[r2SCAN] NbV4Rh5 (P4/mmm), +2.4% uniaxial strain along [100]: c-axis length = 18.17 angstrom, density = 9.605 g/cm3, mean nearest-neighbor separation = 2.640 angstrom, distance from niobium to the closest atom in its first coordination shell = 2.741 angstrom, longest center-to-vertex distance in the Nb coordination polyhedron = 2.829 angstrom, mean lateral strain ε_lat = -0.669 %
[rev-vdW-DF2] 4H-SnS2: median energy of optical excitations = 4.825 eV
[r²SCAN+rVV10] IrCo2 (P-3m1), +2.4% biaxial strain in the (0001) plane, other dimensions held: net magnetic moment μ = 0.00 μ_B/atom
[r2SCAN] La8Pd2Se2S3O (C2/m), at 3 GPa: average DOS within approximately ±0.4 eV of the Fermi level = 0.574 states/eV per atom